NbMnIrAl intermetallic in F-43m / GGA-PBEsol / calculated band gap: 0.00 eV
Hf4S5Se3 in P3m1, neutral missing sulfur atom (site 1 of 5), supercell size: 36 atoms, reference: pure elements / DFT-LDA (remark: doubtful: it includes the strain energy of another functional's geometry) / formation energy: 4.23 eV
Ni3W intermetallic in Pm-3m / GGA-PBEsol / lattice constant a: 3.600 Å / density: 12.81 g/cm³ / mean distance to the nearest neighbour: 2.546 Å / mean distance from Ni to its 12 nearest neighbours: 2.546 Å
BaMg2TeS2 in Immm / HSE / energy of mixing from BaMg2S3 and BaMg2Te3 in the Immm structure: 13.47 meV/atom
Sr3In4Al2 intermetallic in C2/m, (010) facet, 9.7 Å thick / vdW-DF / work function: 3.11 eV
HgZnSSe in Cm, neutral missing mercury atom (site 2 of 3), periodic cell with 48 atoms / vdW-DF2 / calculated gap between filled and empty levels: 0.000 eV
Y2Sc4InGaC2 in I4/mmm / r²SCAN (remark: doubtful: differences from other cells or methods may come from unequal k-meshes, smearings or other settings) / shear modulus (Hill average): 80.99 GPa / Young's modulus (Hill average): 189.9 GPa
SrPt3Ga2 intermetallic in P6/mmm / GGA-PBEsol / elastic constant C44: 63.64 GPa / Poisson's ratio (Hill average): 0.294 / longitudinal speed of sound in a polycrystal: 4.370 km/s / transverse speed of sound in a polycrystal: 2.362 km/s / elastic Debye temperature: 299.2 K
hexalithium uranate in R-3m / HSE / calculated band gap: 4.15 eV
Zr2Sn intermetallic in I4/mcm, (101) facet, 10.9 Å thick / PET-OMat-S (machine-learned potential) / surface energy: 1.39 J/m2
Cu2PSe4 in I-42m, (101) facet, 9.7 Å thick / optB86b-vdW / work function: 5.47 eV
PdAuO2 (palladium gold oxide) in P6_3/mmc, gallium replacing gold, 1 of 8 replaced / r²SCAN / density of states within about 0.4 eV of the Fermi level: 0.541 states/eV per atom
Pd4Au3, (001) film, about 10 Å thick ({110} on the underlying cubic axes), with Ni for the outermost Pd / GGA-PBEsol / density of states within about 0.2 eV of the Fermi level: 1.384 states/eV per atom / spin polarisation near the Fermi level: -70.54 % / largest spin moment on one atom: 0.705 μB
cubic SrTiO3 in Pm-3m, Au substituting for Ti, 25% Au / r²SCAN / lattice constant a: 3.951 Å
CaScHf2N4 (calcium scandium hafnium nitride) in Imma, neutral missing hafnium atom (site 2 of 2), supercell size: 32 atoms, reference: pure elements / HSE (remark: doubtful: it includes the strain energy of another functional's geometry) / formation energy: 6.92 eV
Sc2PAs in R-3m, neutral missing phosphorus atom, periodic cell with 28 atoms / HSE / density of states within about 0.4 eV of the Fermi level: 0.152 states/eV per atom
TlInF3 (thallium indium fluoride) in C2/m, (110) facet, 12.5 Å thick / HSEsol / calculated band gap: 3.39 eV
Pt2Sn3 intermetallic in P6_3/mmc, copper replacing platinum, Cu doping level: 8.33% / r2SCAN+SOC / density of states within about 0.4 eV of the Fermi level: 0.297 states/eV per atom
ScIn2AlN4 in P2/m, C substituting for N (next to 2 Al, 3 In and 1 Sc), 1 in 16 / r²SCAN / substitution energy: 3.43 eV
Co3Si (cobalt silicide) in I4/mcm, (101) facet, 4.0 Å thick / PBEsol+SOC / work function: 4.97 eV
LiSrP (lithium strontium phosphide) in P6_3/mmc, neutral missing strontium atom, supercell size: 24 atoms, reference: pure elements / GGA-PBEsol / formation energy: 4.11 eV
Hf3TiS2Se6 in C2/m, isolated sheet, thickness 1 layer / HSE06+D3 / calculated band gap: 0.96 eV
BaGa5 in P6/mmm / MACE-MPA-0 (machine-learned potential) (remark: without LO-TO splitting) / highest zone-center phonon: 145 cm-1
Mg2LaSi2 in I4/mmm, As substituting for Si, 10% As / GGA-PBEsol / density of states within about 0.4 eV of the Fermi level: 0.418 states/eV per atom